{"compound": "NbW₃S₄Te₄", "space_group": "P3m1, trigonal", "system": "+2.4% biaxial strain in the (0001) plane, other dimensions held", "method": "PBE+D3(BJ)", "strain-induced change in total energy [meV per atom]": 14.44, "mean in-plane stress (negative in compression) [GPa]": 4.635}
{"compound": "ordered Cd₀.₅Zn₀.₅S", "space_group": "P3m1, trigonal", "system": "+3% uniaxial strain along [11-20]", "method": "PBEsol", "remark": "doubtful: it includes the strain energy of another functional's geometry", "strain-induced change in total energy [meV per atom]": 7.970}
{"compound": "ordered Cd₀.₅Zn₀.₅SnO₃", "space_group": "R3, rhombohedral", "system": "+2.25% uniaxial strain along [0001], other dimensions held", "method": "MACE-MPA-0 (machine-learned potential)", "strain-induced change in total energy [meV per atom]": 3.033, "applied uniaxial stress (σ > 0 for tension) [GPa]": 3.282}
{"compound": "ZrNbN2", "space_group": "I41/amd", "system": "+2% biaxial strain in the (001) plane", "method": "WC", "remark": "doubtful: it includes the strain energy of another functional's geometry", "strain-induced change in total energy [meV per atom]": 6.548}
{"compound": "PbBrI", "space_group": "P3m1, trigonal", "system": "+1.6% biaxial strain in the (0001) plane", "method": "LDA", "strain-induced change in total energy [meV per atom]": 1.628, "mean in-plane stress (negative in compression) [GPa]": 0.474}
{"compound": "Ti₂KCP", "space_group": "P4mm, tetragonal", "system": "-0.75% biaxial strain in the (110) plane", "method": "MACE-MPA-0 (machine-learned potential)", "strain-induced change in total energy [meV per atom]": 0.802, "mean in-plane stress (negative in compression) [GPa]": -0.793}
{"compound": "Mo₂WTaSe₈", "space_group": "Pmm2, orthorhombic", "system": "+1% biaxial strain in the (010) plane", "method": "PBE+D3(BJ)", "strain-induced change in total energy [meV per atom]": 2.564, "mean in-plane stress (negative in compression) [GPa]": 2.106}
{"compound": "rock-salt SnTe", "space_group": "Fm-3m", "system": "-2% biaxial strain in the (001) plane", "method": "WC", "strain-induced change in total energy [meV per atom]": 12.32, "mean in-plane stress (negative in compression) [GPa]": -3.268}
{"compound": "PbSi3C4", "space_group": "P3m1", "system": "+0.75% uniaxial strain along [11-20]", "method": "GFN1-xTB (tight binding)", "strain-induced change in total energy [meV per atom]": 0.645, "applied uniaxial stress (σ > 0 for tension) [GPa]": 2.189}
{"compound": "ordered Sn₀.₁Si₀.₄Ge₀.₅", "space_group": "R3m, rhombohedral", "system": "-2% biaxial strain in the (11-20) plane", "method": "MACE-MPA-0 (machine-learned potential)", "strain-induced change in total energy [meV per atom]": 8.588, "mean in-plane stress (negative in compression) [GPa]": -3.027}
{"compound": "ordered ZnS₀.₇₅Se₀.₂₅", "space_group": "P3m1, trigonal", "system": "+1.5% biaxial strain in the (0001) plane, other dimensions held", "method": "PBEsol", "strain-induced change in total energy [meV per atom]": 4.373, "mean in-plane stress (negative in compression) [GPa]": 2.495}
{"compound": "δ-MgB₂H₈", "system": "-0.5% biaxial strain in the (100) plane", "method": "MACE-MPA-0 (machine-learned potential)", "strain-induced change in total energy [meV per atom]": 0.069, "mean in-plane stress (negative in compression) [GPa]": -0.253}
{"compound": "TaNb2Ru9", "space_group": "P-3m1", "system": "-2.4% biaxial strain in the (10-10) plane", "method": "PET-OMat-S (machine-learned potential)", "strain-induced change in total energy [meV per atom]": 25.99, "mean in-plane stress (negative in compression) [GPa]": -12.23}
{"compound": "Al₈MoTi₃", "space_group": "Amm2, orthorhombic", "system": "+1.5% uniaxial strain along [100], other dimensions held", "method": "MACE-MPA-0 (machine-learned potential)", "strain-induced change in total energy [meV per atom]": 1.892, "applied uniaxial stress (σ > 0 for tension) [GPa]": 2.566}
{"compound": "Sn₃MoS₈", "space_group": "R3̄m, rhombohedral", "system": "+2.4% biaxial strain in the (0001) plane, other dimensions held", "method": "PET-MAD-S 1.6 (machine-learned potential)", "strain-induced change in total energy [meV per atom]": 7.247, "mean in-plane stress (negative in compression) [GPa]": 1.948}
{"compound": "BiLa₄Sb₃", "space_group": "Pm3̄m, cubic", "system": "-0.75% uniaxial strain along [001]", "method": "r²SCAN", "strain-induced change in total energy [meV per atom]": 0.813, "applied uniaxial stress (σ > 0 for tension) [GPa]": -0.992}
{"compound": "SrTiO3", "space_group": "Amm2", "system": "-1% biaxial strain in the (010) plane", "method": "rigid-ion Morse (force field)", "remark": "doubtful", "strain-induced change in total energy [meV per atom]": 2.729, "mean in-plane stress (negative in compression) [GPa]": -3.676}
{"compound": "ordered MgSi₀.₅Ge₀.₅O₃", "space_group": "Cm, monoclinic", "system": "+1.12% shear strain between [010] and [100]", "method": "PET-MAD-S 1.6 (machine-learned potential)", "strain-induced change in total energy [meV per atom]": 0.052, "shear stress σ_s [GPa]": 0.150}
{"compound": "Ta2O5", "space_group": "Pbam", "system": "+1.2% biaxial strain in the (010) plane", "method": "MACE-MPA-0 (machine-learned potential)", "remark": "doubtful: it relaxed to a cell whose proportions differ from the given one's by over 8%", "strain-induced change in total energy [meV per atom]": 1.259, "mean in-plane stress (negative in compression) [GPa]": 0.947}
{"compound": "α-PbO", "space_group": "P4/nmm, tetragonal", "system": "-0.5% biaxial strain in the (001) plane", "method": "LDA", "strain-induced change in total energy [meV per atom]": 0.416, "mean in-plane stress (negative in compression) [GPa]": -0.721}
{"compound": "ordered Al₀.₅InGa₀.₅O₃", "space_group": "R3, rhombohedral", "system": "-3% biaxial strain in the (0001) plane", "method": "PBEsol", "strain-induced change in total energy [meV per atom]": 25.60, "mean in-plane stress (negative in compression) [GPa]": -12.62}
{"compound": "Ta2N", "space_group": "P-31m", "system": "+1.2% uniaxial strain along [0001]", "method": "PET-OMat-S (machine-learned potential)", "strain-induced change in total energy [meV per atom]": 1.609, "applied uniaxial stress (σ > 0 for tension) [GPa]": 3.277}
{"compound": "SnSi3C4", "space_group": "P3m1", "system": "+3% biaxial strain in the (0001) plane, other dimensions held", "method": "GFN1-xTB (tight binding)", "strain-induced change in total energy [meV per atom]": 32.00, "mean in-plane stress (negative in compression) [GPa]": 13.55}
{"compound": "Fe₄MnNb", "space_group": "P6̄m2, hexagonal", "system": "+3% biaxial strain in the (0001) plane", "method": "PET-OMat-S (machine-learned potential)", "strain-induced change in total energy [meV per atom]": 15.80, "mean in-plane stress (negative in compression) [GPa]": 6.604}
{"compound": "ordered Ge₀.₁₂₅Si₀.₈₇₅C", "space_group": "R3m, rhombohedral", "system": "-3% uniaxial strain along [0001], other dimensions held", "method": "PET-OMat-S+D3(BJ) (machine-learned potential)", "strain-induced change in total energy [meV per atom]": 16.62, "applied uniaxial stress (σ > 0 for tension) [GPa]": -17.07}
{"compound": "wurtzite Si₀.₅Ge₀.₅", "system": "+3% biaxial strain in the (0001) plane", "method": "PET-OMAD-S (machine-learned potential)", "strain-induced change in total energy [meV per atom]": 19.69, "mean in-plane stress (negative in compression) [GPa]": 4.729}
{"compound": "Si₂CN₄", "space_group": "Aea2, orthorhombic", "system": "+3.6% biaxial strain in the (001) plane", "method": "MACE-MPA-0 (machine-learned potential)", "strain-induced change in total energy [meV per atom]": 42.87, "mean in-plane stress (negative in compression) [GPa]": 13.24}
{"compound": "AlTi₄N₃", "space_group": "P6₃/mmc, hexagonal", "system": "+1% biaxial strain in the (0001) plane", "method": "GFN1-xTB (tight binding)", "strain-induced change in total energy [meV per atom]": 2.376, "mean in-plane stress (negative in compression) [GPa]": 3.506}
{"compound": "NbV₂TiO₈", "space_group": "Cmm2, orthorhombic", "system": "+1.5% shear strain between [001] and [100]", "method": "SevenNet-0 (machine-learned potential)", "strain-induced change in total energy [meV per atom]": -0.596, "shear stress σ_s [GPa]": 0.313}
{"compound": "WMoS4", "system": "sheet, +1.5% uniaxial strain in its plane, at right angles to a shortest lattice vector", "method": "CHGNet 0.3.0 (machine-learned potential)", "strain-induced change in total energy [meV per atom]": 1.022, "σ_2D (uniaxial, tensile positive) [N/m]": 0.702}
{"compound": "ordered W₀.₂₅Mo₀.₇₅Te₂", "space_group": "Pmm2, orthorhombic", "system": "-0.8% biaxial strain in the (010) plane", "method": "rev-vdW-DF2", "strain-induced change in total energy [meV per atom]": 1.639, "mean in-plane stress (negative in compression) [GPa]": -1.244}
{"compound": "ordered Hf₀.₅Zr₀.₅C", "space_group": "P4/mmm, tetragonal", "system": "-3% uniaxial strain along [100]", "method": "PET-OMAD-S (machine-learned potential)", "strain-induced change in total energy [meV per atom]": 12.71, "applied uniaxial stress (σ > 0 for tension) [GPa]": -11.42}